First-principles data

Within DD-r²SCAN, a pair made of Si-site Al and Si-site Zr (AlSi–ZrSi) in alpha-quartz SiO2 in P3221 (net spin 1 μB at charge 0 and 0 μB at charge -1) (remark: the pair isn't bound at some charges; such values missed their lab check) is found to have an E_em^vert (e⁻ capture, initial q = 0) of 5.46 eV, a Franck-Condon photoionization energy for electron release from charge -1 of 8.79 eV, a vertical emission energy for radiative hole capture at charge state -1 of 1.79 eV and an E_abs for hole photoemission to the valence band from q = 0 (vertical) of 5.12 eV.
a ferroelectric o-phase (Pca21) Hf0.5Zr0.5O2 (001) layer between two grounded W (110) contacts (8 cation planes thick, ordered alloy, bcc W strained to fit the film, abrupt single-domain model, polarization counted from cubic fluorite, with Mo in place of all the outermost cations and 1 O added for each outermost cation at its top interface, polarized away from the top interface) was studied in RPBE on r²SCAN+rVV10 geometries (remark: not checked against measurements; sensitive to spin), where its top-interface n-type SBH change from its stoichiometric value equals 0.62 eV.
Within PBEsol on rescaled r²SCAN geometries, O at a vacancy trap on the Nb sublattice of NbN in P-6m2 (O next to 2 Nb and 4 N, including the vacancy's formation, O taken from O2 gas, removed Nb referred to the pure element) (remark: not checked against measurements) is found to have a solution energy E_sol excluding zero-point energy of 3.01 eV and an energy of dissolution (r2SCAN ZPVE included) of 3.07 eV.
In-site Tc (TcIn) in bixbyite In2O3 in Ia-3 (charge +3, spin 1/2, on the In site with 6 O at a mean 2.19 Å, about C2 symmetry, nucleus: In with 5 O at 2.12 to 2.18 Å, 3.49 Å from the atom with the most spin, mean of 2 alike) was studied in r²SCAN on HSE06 geometries (remark: the isotropic part lacks core polarization), where its ¹¹⁵In isotropic hyperfine constant equals 40.8 MHz and its anisotropic ¹¹⁵In hyperfine interaction constant b (A∥ = a + 2b) equals 1.11 MHz.
A pair made of Al-site Sc and a N self-interstitial (Sc_{Al}–N_{i}) in AlN (charge 0, spin 1/2, about Cs symmetry, nucleus: N with 4 Al at 1.87 to 1.90 Å, 2.74 Å from the atom with the most spin, mean of 2 alike) was studied in HSE06, where its smallest-magnitude principal value of the ¹⁴N hyperfine tensor equals 6.84 MHz, its ¹⁴N HFC principal value A_ii (second largest in magnitude) equals 6.90 MHz, its principal ¹⁴N hyperfine coupling constant of largest magnitude equals 12.8 MHz and its core-polarization correction to the ¹⁴N Fermi-contact hyperfine coupling equals -1.72 MHz.
Within r²SCAN molecular dynamics, one impact of a neutral 25 eV Ar atom on Mo(110), with half a layer of O in threefold hollows (2×1) (incident along the normal, aimed at a point 0.1 Å from the highest atom, which is O, on a line that passes 0.10 Å from O 1.1 Å above the top and 1.65 Å from Mo at the top, slab at 0 K, depths below the host's highest atom, negative above it) (remark: one trajectory, not a mean) is found to have a projectile kinetic energy E_k at time 74.2 fs of 1.29 eV, a projectile kinetic energy E_k at time 97.6 fs of 1.55 eV, a projectile kinetic energy E_k at time 121.4 fs of 1.58 eV, a projectile kinetic energy E_k at time 145 fs of 1.55 eV and a projectile kinetic energy E_k at time 169.2 fs of 1.54 eV.
HCHO on the Ru(0001) surface at a cod precoverage of 1.3 molecules nm⁻² (1.59 nm² cell, cod: 1,5-cyclooctadiene) was studied in rev-vdW-DF2 (remark: this method missed its lab check on clean surfaces; the clean surface's cell may differ in width), where its change in adsorption energy relative to the clean surface (positive = weaker binding) equals -0.04 eV.
Within r²SCAN ΔSCF, S on O's site next to W on Hf's site in monoclinic HfO2 in P21/c (charge +2, on the O site with 3 Hf at 2.04 to 2.14 Å, atom: Hf with 6 O at 2.03 to 2.26 Å and 1 S at 2.58 Å, 2.6 Å from the defect) (remark: such values missed their lab check, which had only other elements; the frozen core may make Hf's shifts 10 to 20% too large) is found to have a Hf 4f core-level shift relative to the perfect crystal of 0.35 eV, an initial-state term of ΔE_B(Hf 4f) (defective minus perfect crystal) of 0.51 eV and a core-hole screening component of the hafnium 4f XPS chemical shift vs. the defect-free crystal of -0.16 eV.